1. AsIn3P2 in Pmm2, neutral antisite indium on the arsenic sublattice, 24-site supercell: LAK (remark: doubtful: the moment doesn't fit the electron count, so bands are partly filled on this k-mesh) net μ_spin per cell 0.779 μB, max. atomic spin moment ms 0.136 μB
2. CHf3Si in Cmcm, neutral oxygen at an interstitial site, 30-atom supercell, elemental reference states: DFT (PBEsol) energy of formation -3.7 eV
3. MgAl10O16 in R3m: DFT (r2SCAN) length of lattice vector a 5.656 angstrom, c lattice constant 27.09 angstrom
4. wurtz-stannite Cu2HgS4Si, tin incorporated on the silicon sublattice, 1 in every 4 substituted: DFT (r2SCAN) substitution energy 1.1 eV
5. D019 SnTi3 (10-11) in P63/mmc, 10.3 Å thick layer: HISS calculated electronic band gap 0.0 eV
6. Ca5Ir3O12 in P-62m, sodium incorporated on the iridium sublattice, 1 in every 6 substituted: DFT (r2SCAN) substitution energy 1.7 eV
7. RhSi2Y2 (100) in P4/mbm, 13.0 Å thick layer: BLYP (remark: doubtful: it includes the strain energy of another functional's geometry) surface energy γ 1.0 J m-2
8. RbBaBr3 in Pmmn: hybrid DFT (HSE06) E_f -2.3 eV atom⁻¹
9. Fe3Pd5 (110) in P4/mmm, 3.8 Å thick layer: PBEsol+DMFT largest local d moment surviving at long times in the paramagnet 2.993 μB, largest instantaneous d-shell magnetic moment 3.087 μB
10. rhombohedral aluminum carbide in R-3m, antimony incorporated on the aluminum sublattice (site 1 of 2), 1 in every 28 substituted: DFT (PBEsol) substitution energy 5.1 eV
11. diamond cubic tin, substitutional niobium impurity, 1 in every 32 substituted: hybrid DFT (HSE06) (remark: doubtful: it includes the strain energy of another functional's geometry) substitution energy 3.7 eV
12. GePdTi in P31m, niobium incorporated on the palladium sublattice, 1 in every 9 substituted: HSEsol (remark: doubtful: the average over energy may be far from the value at the Fermi level itself, and can even change the other way) N(E) within ~0.4 eV of EF 0.388 states/eV per atom
13. CaH2O2 in P21/c, neutral O vacancy (4-fold site), 40-atom cell, from the pure elements: r2SCAN+D3(BJ) (remark: doubtful: it includes the strain energy of another functional's geometry) energy of formation 4.2 eV
14. Pd8PtSn2, thin (001)-oriented layer, about 12 Å thick, orientation given in the ordered crystal's axes, with gold in place of the outermost palladium: HSE12s calculated electronic band gap 0.0 eV
15. In3Ir4Sn3 in P2/m: DFT (PBEsol) V/N 19 Å3/atom
16. Sc2TiZn3 (110) in P4/mmm, 13.7 Å thick layer: DFT (PBEsol) surface energy γ 1.6 J m-2
17. MoPd2 (100) in Cmcm, 4.1 Å thick layer: DFT (r2SCAN) surface energy γ 2.3 J m-2
18. kyanite (Al2SiO5) in P-1, Ir substituting for Al (site 1 of 4), 1 in 8: RS-DDH calculated largest energy gap near the Fermi level 6.362 eV, calculated electronic gap between occupied and empty levels 6.362 eV [experimental value: undoped Al2SiO5 (kyanite, P-1): band gap 9.4 eV (300 K, normal-incidence specular reflectance)]
19. CoGaMn (100) in I4mm, 4.4 Å thick layer: HSE12 (remark: doubtful) E_vac − EF 3.7 eV
20. Ti2MoPd in P4/mmm, Mn substituting for Mo, 1 in 8: DFT (r2SCAN) length of lattice vector a 3.152 angstrom, c lattice constant 6.222 angstrom, average of the 8 shortest interatomic distances from the doping site 2.634 angstrom, lattice volume change on a per-atom basis -1.099 %
21. Cu2Al3 in P-3m1, Sb substituting for Al (6-fold site), 1 in 18: r2SCAN+D3(BJ) N(E) within ~0.4 eV of EF 0.247 states/eV per atom
22. Mg4Zn2Cd2TeSSe6 in Cm: WC (remark: doubtful: it includes the strain energy of another functional's geometry) E_f -0.9 eV atom⁻¹
23. BaSb3 in C2/m, silicon incorporated on the antimony sublattice (3-fold site), 1 in every 24 substituted: DFT (PBEsol) N(E) within ~0.4 eV of EF 0.226 states/eV per atom
24. Au2PdSn2 (001) in C2/c, 9.8 Å thick layer: rev-vdW-DF2 E_vac − EF 4.7 eV